First-principles data

| crystal | symmetry | functional | result |
|---|---|---|---|
| Sr2LaTaN4 | Pmn21 | r2SCAN shifted to the HSE06 gap | static index of refraction (electronic only) 2.30; high-frequency dielectric constant ε∞ 5.29; index of refraction at 589 nm 2.42; static electronic birefringence 0.057; birefringence at 589 nm 0.085; reciprocal dispersive power 14 |
| Li5MoBr8 (lithium molybdenum bromide) | #65 | r2SCAN+U shifted to the HSE06 gap | static index of refraction (electronic only) 1.93; high-frequency dielectric constant ε∞ 3.72; index of refraction at 589 nm 1.99; static electronic birefringence 0.012; birefringence at 589 nm 0.015; reciprocal dispersive power 21 |
| MgMnTi2O6 (magnesium manganese titanium oxide) | #146 | r2SCAN+U shifted to the HSE06 gap | static index of refraction (electronic only) 2.16; high-frequency dielectric constant ε∞ 4.68; index of refraction at 589 nm 2.25; static electronic birefringence 0.141; birefringence at 589 nm 0.158; reciprocal dispersive power 18 |
| Cs2TmLuS4 | P-3m1 | r2SCAN+rVV10 shifted to the HSE06 gap | static index of refraction (electronic only) 2.19; high-frequency dielectric constant ε∞ 4.79; index of refraction at 589 nm 2.28; static electronic birefringence 0.042; birefringence at 589 nm 0.051; reciprocal dispersive power 17 |
| Tl2MgGeSe4 | #121 | r2SCAN+rVV10 shifted to the HSE06 gap | static index of refraction (electronic only) 2.85; high-frequency dielectric constant ε∞ 8.13; index of refraction at 589 nm 3.33; static electronic birefringence 0.050; birefringence at 589 nm 0.118; photon energy at which the direct absorption coefficient reaches 1 μm⁻¹ 2.08 eV |
| Pb3Bi2Te6 | R-3m | r2SCAN+rVV10 shifted to the HSE06 gap | static index of refraction (electronic only) 4.87; high-frequency dielectric constant ε∞ 23.7; index of refraction at 589 nm 7.69; static electronic birefringence 0.101; birefringence at 589 nm 1.239; photon energy at which the direct absorption coefficient reaches 1 μm⁻¹ 1.21 eV |
| BaCr(BO3)2 | #2 | r2SCAN+U shifted to the HSE06 gap | static index of refraction (electronic only) 2.14; high-frequency dielectric constant ε∞ 4.60; index of refraction at 589 nm 2.33; static electronic birefringence 0.633; birefringence at 589 nm 0.785; photon energy at which the direct absorption coefficient reaches 1 μm⁻¹ 1.90 eV |
| HgIn2SnBr4 (mercury indium tin bromide) | #12 | r2SCAN+rVV10 shifted to the HSE06 gap | static index of refraction (electronic only) 2.76; high-frequency dielectric constant ε∞ 7.59; index of refraction at 589 nm 3.27; static electronic birefringence 0.370; birefringence at 589 nm 0.856; photon energy at which the direct absorption coefficient reaches 1 μm⁻¹ 1.78 eV |
| SrMn2O4 | Pmmn | r2SCAN+U shifted to the HSE06 gap | static index of refraction (electronic only) 1.97; high-frequency dielectric constant ε∞ 3.89; index of refraction at 589 nm 2.02; static electronic birefringence 0.233; birefringence at 589 nm 0.261; reciprocal dispersive power 26 |
| LiTl2MoF6 (lithium thallium molybdenum fluoride) | #225 | r2SCAN+U shifted to the HSE06 gap | static index of refraction (electronic only) 1.86; high-frequency dielectric constant ε∞ 3.44; index of refraction at 589 nm 1.90; reciprocal dispersive power 28; photon energy at which the direct absorption coefficient reaches 1 μm⁻¹ 4.66 eV; theoretical absorption edge offset above Eg 1.21 eV |
| K3NaZn2Ge2 | Pm | r2SCAN shifted to the HSE06 gap | static index of refraction (electronic only) 3.13; high-frequency dielectric constant ε∞ 9.81; index of refraction at 589 nm 4.56; static electronic birefringence 0.655; birefringence at 589 nm 1.362; photon energy at which the direct absorption coefficient reaches 1 μm⁻¹ 1.01 eV |
| Cs4IrO4 | C2/m | r2SCAN shifted to the HSE06 gap | static index of refraction (electronic only) 1.94; high-frequency dielectric constant ε∞ 3.77; index of refraction at 589 nm 2.05; static electronic birefringence 0.222; birefringence at 589 nm 0.288; photon energy at which the direct absorption coefficient reaches 1 μm⁻¹ 2.31 eV |
| CsLaSe4 (cesium lanthanum selenide) | #125 | r2SCAN+rVV10 shifted to the HSE06 gap | static index of refraction (electronic only) 2.47; high-frequency dielectric constant ε∞ 6.11; index of refraction at 589 nm 2.71; static electronic birefringence 0.408; birefringence at 589 nm 0.553; photon energy at which the direct absorption coefficient reaches 1 μm⁻¹ 2.40 eV |
| ScFe2Si2 (scandium iron silicide) | #57 | r2SCAN shifted to the HSE06 gap | static index of refraction (electronic only) 6.26; high-frequency dielectric constant ε∞ 39.2; index of refraction at 589 nm 3.81; static electronic birefringence 0.704; birefringence at 589 nm 0.388; photon energy at which the direct absorption coefficient reaches 1 μm⁻¹ 0.39 eV |
| C30H30ClNO6S | #1 | r2SCAN+rVV10 shifted to the HSE06 gap | static index of refraction (electronic only) 1.71; high-frequency dielectric constant ε∞ 2.94; index of refraction at 589 nm 1.75; static electronic birefringence 0.209; birefringence at 589 nm 0.238; reciprocal dispersive power 25 |
| Rb4H2IBr | #10 | r2SCAN+rVV10 shifted to the HSE06 gap | static index of refraction (electronic only) 1.65; high-frequency dielectric constant ε∞ 2.71; index of refraction at 589 nm 1.68; static electronic birefringence 0.016; birefringence at 589 nm 0.017; reciprocal dispersive power 24 |
| Cs2PuF6 (cesium plutonium fluoride) | #164 | r2SCAN shifted to the HSE06 gap | static index of refraction (electronic only) 1.52; high-frequency dielectric constant ε∞ 2.31; index of refraction at 589 nm 1.53; static electronic birefringence 0.033; birefringence at 589 nm 0.035; reciprocal dispersive power 78 |
| Rb2K3IO6 | #12 | r2SCAN shifted to the HSE06 gap | static index of refraction (electronic only) 1.69; high-frequency dielectric constant ε∞ 2.84; index of refraction at 589 nm 1.71; static electronic birefringence 0.014; birefringence at 589 nm 0.016; reciprocal dispersive power 39 |
| KCoMnCl6 (potassium cobalt manganese chloride) | #1 | r2SCAN+U+rVV10 shifted to the HSE06 gap | static index of refraction (electronic only) 1.86; high-frequency dielectric constant ε∞ 3.45; index of refraction at 589 nm 2.15; static electronic birefringence 0.251; birefringence at 589 nm 0.803; photon energy at which the direct absorption coefficient reaches 1 μm⁻¹ 2.13 eV |
| Mn2Si4O11 | #2 | r2SCAN+U shifted to the HSE06 gap | static index of refraction (electronic only) 1.75; high-frequency dielectric constant ε∞ 3.05; index of refraction at 589 nm 1.78; static electronic birefringence 0.196; birefringence at 589 nm 0.224; reciprocal dispersive power 30 |
| K2ZnGeO4 | #29 | r2SCAN shifted to the HSE06 gap | static index of refraction (electronic only) 1.68; high-frequency dielectric constant ε∞ 2.83; index of refraction at 589 nm 1.70; static electronic birefringence 0.005; birefringence at 589 nm 0.005; reciprocal dispersive power 43 |
| TlH5P2O8 | #15 | r2SCAN shifted to the HSE06 gap | static index of refraction (electronic only) 1.61; high-frequency dielectric constant ε∞ 2.60; index of refraction at 589 nm 1.63; static electronic birefringence 0.047; birefringence at 589 nm 0.047; reciprocal dispersive power 55 |
| RbSrSbS4 | #11 | r2SCAN+rVV10 shifted to the HSE06 gap | static index of refraction (electronic only) 2.09; high-frequency dielectric constant ε∞ 4.35; index of refraction at 589 nm 2.18; static electronic birefringence 0.054; birefringence at 589 nm 0.067; reciprocal dispersive power 15 |
| Mn5Si2O10 | #14 | r2SCAN+U shifted to the HSE06 gap | static index of refraction (electronic only) 1.93; high-frequency dielectric constant ε∞ 3.72; index of refraction at 589 nm 2.01; static electronic birefringence 0.073; birefringence at 589 nm 0.077; reciprocal dispersive power 10 |
| BaZn2P2 (barium zinc phosphide) | #164 | r2SCAN shifted to the HSE06 gap | static index of refraction (electronic only) 3.12; high-frequency dielectric constant ε∞ 9.76; index of refraction at 589 nm 3.92; static electronic birefringence 0.062; birefringence at 589 nm 0.487; photon energy at which the direct absorption coefficient reaches 1 μm⁻¹ 1.98 eV |
| NH4CaCl3 | #26 | r2SCAN shifted to the HSE06 gap | static index of refraction (electronic only) 1.63; high-frequency dielectric constant ε∞ 2.65; index of refraction at 589 nm 1.65; static electronic birefringence 0.003; birefringence at 589 nm 0.003; reciprocal dispersive power 47 |
| K2SnBr6 (potassium tin bromide) | #128 | r2SCAN+rVV10 shifted to the HSE06 gap | static index of refraction (electronic only) 1.90; high-frequency dielectric constant ε∞ 3.61; index of refraction at 589 nm 1.98; static electronic birefringence 0.025; birefringence at 589 nm 0.044; photon energy at which the direct absorption coefficient reaches 1 μm⁻¹ 2.87 eV |
| LiSrTa2O6F | #74 | r2SCAN shifted to the HSE06 gap | static index of refraction (electronic only) 1.96; high-frequency dielectric constant ε∞ 3.83; index of refraction at 589 nm 2.00; static electronic birefringence 0.050; birefringence at 589 nm 0.057; reciprocal dispersive power 31 |
| NaLiPbBr4 (sodium lithium lead bromide) | #74 | r2SCAN shifted to the HSE06 gap + spin-orbit coupling | static index of refraction (electronic only) 1.97; high-frequency dielectric constant ε∞ 3.86; index of refraction at 589 nm 2.05; static electronic birefringence 0.026; birefringence at 589 nm 0.034; reciprocal dispersive power 14 |
| Pr2NiZrO6 (praseodymium nickel zirconium oxide) | #14 | r2SCAN+U shifted to the HSE06 gap | static index of refraction (electronic only) 2.08; high-frequency dielectric constant ε∞ 4.35; index of refraction at 589 nm 2.13; static electronic birefringence 0.041; birefringence at 589 nm 0.045; reciprocal dispersive power 38 |
| FrBrCl | I4/mmm | r2SCAN+rVV10 shifted to the HSE06 gap | static index of refraction (electronic only) 1.94; high-frequency dielectric constant ε∞ 3.75; index of refraction at 589 nm 2.11; static electronic birefringence 0.847; birefringence at 589 nm 1.210; photon energy at which the direct absorption coefficient reaches 1 μm⁻¹ 3.29 eV |
| MnPuCl5 (manganese plutonium chloride) | #15 | r2SCAN+U+rVV10 shifted to the HSE06 gap | static index of refraction (electronic only) 1.69; high-frequency dielectric constant ε∞ 2.87; index of refraction at 589 nm 1.72; static electronic birefringence 0.035; birefringence at 589 nm 0.043; reciprocal dispersive power 38 |